{"compound": "Tl₂Hg₃Se₄", "space_group": "C2/c", "system": "compare: mixture", "method": "RPBE against the same mixture", "RPBE energy relative to the mixture of competing phases [meV/atom]": -5}
{"compound": "ThFeSi", "space_group": "I4₁md", "method": "GGA-PBE", "magnetic moment per atom [μB per atom]": 0.00}
{"compound": "SrYb₃O₄", "space_group": "Pm3̄m", "method": "HSE", "calculated VBM–CBM gap [eV]": 1.04}
{"compound": "KNi₂O₄", "space_group": "Pmmn", "method": "r²SCAN+rVV10", "remark": "the magnetic order is undecided", "max. atomic moment [Bohr magnetons]": 0.81, "μ_0M [T]": 0.14}